Calculations on rhombohedral Y2InC [R-3m, #166] with DFT-HSE06 yield a density of states N(E) averaged over approximately E_F ± 0.2 eV of 0.418 states/eV per atom and an avg. Fermi velocity v_F of 3.982 10⁵ m/s.

With WC, we obtain for hexagonal ZrRuZn [P-62m, #189] a density of states N(E) averaged over approximately E_F ± 0.2 eV of 0.682 states/eV per atom.

With WC, we obtain for tetragonal BaAg2As2 [I4/mmm, #139] a density of states N(E) averaged over approximately E_F ± 0.2 eV of 0.407 states/eV per atom.

Calculations on tetragonal ScTe [P4/nmm, #129] with r²SCAN+SOC yield a density of states N(E) averaged over approximately E_F ± 0.2 eV of 0.609 states/eV per atom and an avg. Fermi velocity v_F of 3.865 10⁵ m/s.

Calculations on orthorhombic NbMo2C [Cmcm, #63] with DFT (LDA) yield a density of states N(E) averaged over approximately E_F ± 0.2 eV of 0.616 states/eV per atom.

With DFT-PBEsol, we obtain for hexagonal MoPd3 [P6_3/mmc, #194] a density of states N(E) averaged over approximately E_F ± 0.2 eV of 0.895 states/eV per atom, a Voigt–Reuss–Hill shear modulus of 94.38 GPa, a Young's modulus E in the Hill approximation of 250.1 GPa, a c11 of 386.3 GPa, a c12 of 185.0 GPa and a c13 of 146.0 GPa.

With OFR2, we obtain for TaMo3CN [Cm] a density of states N(E) averaged over approximately E_F ± 0.2 eV of 0.549 states/eV per atom.

Calculations on rhombohedral In2GeS [R-3m, #166] with DFT-HSE06 yield a density of states N(E) averaged over approximately E_F ± 0.2 eV of 0.346 states/eV per atom and an avg. Fermi velocity v_F of 9.293 10⁵ m/s.

Calculations on cubic MgHf3O4 [Pm-3m, #221] (at the lattice parameters of MgHf3N4) with HISS yield a density of states N(E) averaged over approximately E_F ± 0.2 eV of 0.445 states/eV per atom.

Calculations on tetragonal Nb7Cu [P4/mmm, #123] (at the lattice parameters of Nb7Au) with optB88-vdW (remark: doubtful: the average over energy may be far from the value at the Fermi level itself, and can even change the other way) yield a density of states N(E) averaged over approximately E_F ± 0.2 eV of 1.097 states/eV per atom.

Calculations on TaW [P21/m] with LAK yield a density of states N(E) averaged over approximately E_F ± 0.2 eV of 0.802 states/eV per atom and an avg. Fermi velocity v_F of 5.031 10⁵ m/s.

With r²SCAN+SOC, we obtain for tetragonal Al2Pd3Zn [P4/mmm, #123] a density of states N(E) averaged over approximately E_F ± 0.2 eV of 0.318 states/eV per atom.